[HSE] ZrReS4, V_Re× defect in a sheet, 36-atom supercell, referenced to the pure elements (remark: doubtful: it includes the strain energy of another functional's geometry): defect formation energy = 4.01 eV
[MACE-MPA-0 (machine-learned potential)] InGa2P3 [Pmn21], neutral Ga-on-P antisite (next to 4 Ga), 24-atom cell, from the pure elements: defect formation energy = 1.35 eV
[r2SCAN+rVV10] HfZrGe2As2 [P4mm], neutral Xe interstitial, 24-atom cell, from the pure elements: defect formation energy = 8.65 eV
[MACE-MPA-0 (machine-learned potential)] Hf2Zr3N4 [No. 164], V_Zr× defect (6-fold site), 36-atom supercell, referenced to the pure elements: defect formation energy = 2.40 eV
[r²SCAN] Ag3PSe4 [No. 218], O_i× defect, 32-atom supercell, referenced to the pure elements: defect formation energy = 1.13 eV
[r2SCAN+rVV10] Mo3VS4Te4 [No. 44], v_S× defect (next to 2 Mo and 1 V), 24-atom supercell, referenced to the pure elements: defect formation energy = 2.89 eV
[rVV10] Hf2SnSe5Te [No. 8], V_Se× defect (site 4 of 5), 27-atom supercell, referenced to the pure elements: defect formation energy = 0.96 eV
[HSE] ordered In0.6Ga0.4Sb [No. 8], O_i× defect, 30-atom supercell, referenced to the pure elements (remark: doubtful: it includes the strain energy of another functional's geometry): defect formation energy = -1.30 eV
[r²SCAN] Y3Rh2AuIn3 [No. 157], Au_Rh× defect, 27-atom supercell, referenced to the pure elements: defect formation energy = -0.32 eV
[optB88-vdW] YSc2InN4 [No. 12], V_N× defect (next to 1 In, 4 Sc and 1 Y), 32-atom supercell, referenced to the pure elements (remark: doubtful: it includes the strain energy of another functional's geometry): defect formation energy = 3.58 eV
[r2SCAN+SOC] Mg3ScPt12 [No. 123], Sc_Mg× defect (site 1 of 2), 32-atom supercell, referenced to the pure elements (remark: doubtful: it includes the strain energy of another functional's geometry): defect formation energy = -2.10 eV
[r2SCAN+rVV10] V4W3Mn [P4/mmm], neutral V-on-Mn antisite, 32-atom cell, from the pure elements: defect formation energy = 0.08 eV
[r²SCAN] MgZr2Pt2 [No. 127], H_i× defect, 30-atom supercell, referenced to the pure elements: defect formation energy = -0.42 eV
[GGA-PBEsol] ordered In0.75Al0.25As [No. 121], As_Al× defect, 40-atom supercell, referenced to the pure elements (remark: doubtful): defect formation energy = 2.04 eV
[HSE] RbAg2PS2Se2 [C2], neutral S vacancy, 32-atom cell, from the pure elements (remark: doubtful: it includes the strain energy of another functional's geometry): defect formation energy = 1.13 eV
[MS2] RuRh2 [No. 139], V_Rh× defect, supercell of 27 atoms, under ruthenium-rich conditions (remark: doubtful: it includes the strain energy of another functional's geometry): defect formation energy = 3.03 eV
[SevenNet-0 (machine-learned potential)] Sr2TiTaO6 [No. 225], N_i× defect, 30-atom supercell, referenced to the pure elements: defect formation energy = 5.98 eV
[PET-OMat-S (machine-learned potential)] Zr3Mn2Au [P4/mmm], neutral Mn-on-Zr antisite (13-fold site), 24-atom cell, from the pure elements: defect formation energy = 1.25 eV
[MACE-MPA-0 (machine-learned potential)] Pd14CuBi [No. 38], Cu_Pd× defect (site 1 of 7), 32-atom supercell, referenced to the pure elements: defect formation energy = -0.14 eV
[HSE] La5GeSe4 [I4/m], neutral Ge-on-Se antisite, 30-atom cell, from the pure elements (remark: doubtful: it includes the strain energy of another functional's geometry): defect formation energy = 2.04 eV
[PET-MAD-S 1.6+D3(BJ) (machine-learned potential)] Sc2Bi3SbTe9 [No. 1], V_Te× defect (site 4 of 9), 30-atom supercell, referenced to the pure elements: defect formation energy = 1.69 eV
[r²SCAN] Ti4Zn [No. 139], V_Ti× defect (next to 12 Ti), supercell of 25 atoms, under titanium-rich conditions: defect formation energy = 2.39 eV
[AM05] MgSc2In [Pmmm], neutral Mg interstitial, 32-atom cell, from the pure elements (remark: doubtful: it includes the strain energy of another functional's geometry): defect formation energy = 2.77 eV
[r²SCAN] ordered Sn0.5Ge0.5 [No. 115], Cu_i× defect, supercell of 32 atoms, under germanium-rich conditions: defect formation energy = 1.34 eV